First-principles data

ThLiNS (R-3m) by HSEsol+SOC -> calculated E_gap 2.69 eV
PtPdH6 (R-3), +0.8% equibiaxial strain in (10-10) by LDA -> calculated E_gap 0.00 eV
InGaTe3 (P21/m) by DD-r2SCANH+SOC -> calculated E_gap 0.91 eV
Ni2ZnSb (Fm-3m) by r2SCAN -> calculated E_gap 0.00 eV
V2CGe (R3m) by HSE12 -> calculated E_gap 0.00 eV; vs experiment: V2CGe (MAX phase, P63/mmc): band gap 0 eV (a metal, no gap)
dialuminum trisulfide (Imm2), with the lattice vectors of Al2Se3 by mBJ -> calculated E_gap 3.22 eV; vs experiment: unstrained Al2S3 (wurtzite): band gap 4.1 eV (298 K)
chalcopyrite zinc germanium diarsenide (I-42d), (001) biaxial strain, ε∥ = +3.6%, ε⊥ = 0 by HSE06 -> calculated E_gap 0.43 eV; vs experiment: unstrained ZnGeAs2 (chalcopyrite, I-42d): band gap 1.15 eV (at Γ)
Au2Ag3Ca (Imm2) by HISS+SOC -> calculated E_gap 0.00 eV